DFT results

We ran PBE0@PBE on the (10-10) surface of MgCd2O3 [P-3m1] (5.6 Å film) and found that its valence band maximum below the vacuum level is 7.13 eV.